First-principles data

baddeleyite-type hafnium oxide, $\mathrm{B_{i}}$ center, spin magnetic moments of 1 and 0 μB in charge states -2 and -3, respectively, metastable in charge state -3 / HSE06 (remark: one charge is never the lowest (negative U); the host also self-traps holes; such energies were too low in their lab check) / E$_{em}$ for hole capture at q = -3 (vertical, if radiative): 3.78 eV
carbon outdiffusion at the palladium (111) surface, from the preferred subsurface site in the top 2.15 Å to the preferred adsorption site, at 1.7 C atoms per nm² / RPBE + harmonic transition-state theory on rescaled rev-vdW-DF2 geometries and vibrations / log₁₀ rate constant (s⁻¹) at 200 °C: 4.3 / log₁₀ rate constant (s⁻¹) at 300 °C: 5.8 / log₁₀ rate constant (s⁻¹) at 400 °C: 6.8
anti-NiAs-type rhodium monoboride, J ∥ [0001] on (11$\bar{2}$0), single crystal, Fuchs-Sondheimer-type diffuse surfaces with p = 0 / r2SCAN + a Boltzmann size-effect model (remark: not checked against measurements; its bulk resistivity comes from a calculation that missed its lab check) / resistivity of a 5 nm wide square wire at 295 K: 23.9 μΩ·cm / resistivity of a 10 nm wide square wire at 295 K: 15.1 μΩ·cm / resistivity of a 20 nm wide square wire at 295 K: 10.4 μΩ·cm
amorphous phase of InGaZnO$_{4}$ (270 K/ps quench), O vacancy (charge +1; the missing O was bonded to 1 Ga and 2 Zn; nearest metals Ga at 1.6 Å, Zn at 2.0 Å, Zn at 2.4 Å, Ga at 2.7 Å and Ga at 2.7 Å) / HSE06 (remark: not checked against measurements; a learned potential made the glass) / excess energy over the mean of the next higher and next lower charge states (positive means never the ground state): 0.64 eV
NH$_{3}$ on clean Ru(10$\bar{1}$0), associative (non-dissociative) adsorption at 1.09 nm⁻² / vdW-DF2 / shortest interfacial N-Ru bond, adsorbate N to substrate Ru: 2.28 angstrom
reaction TiI4* + SiI3* → TiI3* + SiI4* on Si-terminated TiSi(210) (axes b < c < a) / harmonic transition-state theory on optB88-vdW//rev-vdW-DF2 (remark: the same calculation in rev-vdW-DF2 missed its lab check on barriers; an adsorbate has partly split; close to its periodic image, so may depend on the cell's size; a lower path, on which other bonds change too, may exist; a much lower path may exist) / log10 of the forward rate constant in s⁻¹ at 200 °C, per site at unit coverages: -13.5 / log10 of the forward rate constant in s⁻¹ at 300 °C, per site at unit coverages: -9.1 / log10 of the forward rate constant in s⁻¹ at 400 °C, per site at unit coverages: -5.9 / log10 of the backward rate constant in site⁻¹ s⁻¹ at 300 °C and unit coverages: -8.2
CsCl-type LiAg [#221], after r2SCAN structural relaxation / r2SCAN + Boltzmann transport with a constant mean free path (remark: this method missed its lab check) / low-field Hall coefficient R$_{0}$ at T = 295 K: -1.21 ×10⁻¹⁰ m³/C
gaseous AuMe(N2), name: (dinitrogen)(methyl)gold / ωB97M-V//ωB97X-D3(BJ) (remark: not checked against measurements) / vertical IE: 9.16 eV / first adiabatic ionization energy: 9.01 eV / adiabatic electron affinity (EA_a): 0.02 eV / anion vertical electron detachment energy (VEDE): 0.72 eV
Si$_{0.5}$Ge$_{0.5}$(100)(2×1) at 1 ML H coverage (one H on each dimer atom), reaction Ge-H* + PH3 → Ge-PH2* + H2, simulation cell cross-section 1.22 nm² / rev-vdW-DF2//r2SCAN+rVV10 (remark: not checked against measurements; one random arrangement of the alloy) / adsorbed-product state energy with respect to the isolated reactants: -0.40 eV / E(separated products) − E(separated reactants): -0.36 eV / byproduct desorption energy, E$_{des}$: 0.04 eV
stepwise complex formation equilibrium [NiCl$_{2}$(H$_{2}$O)$_{4}$] + Cl⁻ ⇌ [NiCl$_{3}$(H$_{2}$O)$_{3}$]⁻ + H$_{2}$O in aqueous medium / PBE0-D3(BJ)/SMD//B3LYP-D4 with no outer waters (remark: the same calculation in ωB97M-V/SMD missed its lab check; the method's mean absolute error on like measurements is 8.8 log units) / log10 of the association constant at 25 °C: 3.7
InP (indium phosphide), sodium hopping between interstitial positions, path: the lowest for long-range travel, charge +1 / r²SCAN (remark: this method missed its lab check) / E$_{m}$(ΔV/V$_{0}$ = -1.5%, hydrostatic strain): 0.921 eV / E$_{m}$(ΔV/V$_{0}$ = +1.5%, hydrostatic strain): 0.882 eV / lowest migration barrier over all orientations under -2% biaxial strain in the (001) plane: 0.919 eV / lowest migration barrier over all orientations under +2% biaxial strain in the (001) plane: 0.872 eV / E$_{m}$ under [110] uniaxial stress at -1% strain (most favourable orientation): 0.884 eV / E$_{m}$ under [110] uniaxial stress at +1% strain (most favourable orientation): 0.874 eV
pair of neutral Ir and Bi atoms in vacuum, lowest electronic state identified / scalar-relativistic r2SCAN / HOMO energy at 1.6 Å: -5.00 eV / HOMO energy at 1.8 Å: -5.05 eV / HOMO energy at 2 Å: -4.63 eV / HOMO energy at 2.2 Å: -4.45 eV / HOMO energy at 2.4 Å: -4.64 eV
Ni2Si [Pnma], Cl on Ni's site, the 4c Ni site whose nearest neighbor is Si at 2.29 Å / LAK + defect scattering theory (remark: not checked against measurements) / average residual resistivity per at.% over crystal directions, dilute limit: 39.7 μΩ cm per at.%
a-InGaZnO (In:Ga:Zn = 1:2:1), O atom (bonded to 1 In, 1 Ga and 2 Zn at 1.92 to 2.41 Å), melt-quench model no. 4, without defects / r²SCAN (remark: such values missed their lab check; a learned potential made the glass) / ¹⁷O quadrupole coupling C_Q (eQV_zz/h): 2.02 MHz / η (EFG): 0.64
a-SiO$_{2}$ with a surface OH coverage of 4.1 per nm², bis(ethylcyclopentadienyl)ruthenium adsorbed on a full inhibitor layer of tris(dimethylamino)(methyl)silane (bound by SiMe(NMe2)3 + H* → SiC5H15N2* + C2H7N; 1.4 per nm²), 1.45 nm² supercell, gas pressure 10 Pa / transition-state theory on ωB97M-V//r2SCAN+rVV10 (remark: not checked against measurements; one patch of a glass that a learned potential made; the slab has a lower form; with estimated vibrations) / log10 θ$_{eq}$ of the intact molecule at 250 °C, neglecting reactions: -5.4
NiSi [Pnma], free-standing 3 nm thick (010) film, 18 atomic layers, 300 K, current along [001] / RPBE on rescaled r2SCAN geometries (remark: not checked against measurements) / ballistic electrical conductance per unit width with a rigid -0.2 eV shift of the Fermi level: 15.1 G₀/nm / ballistic electrical conductance per unit width with a rigid -0.1 eV shift of the Fermi level: 15.1 G₀/nm / ballistic electrical conductance per unit width with a rigid +0.1 eV shift of the Fermi level: 16.0 G₀/nm / ballistic electrical conductance per unit width with a rigid +0.2 eV shift of the Fermi level: 16.7 G₀/nm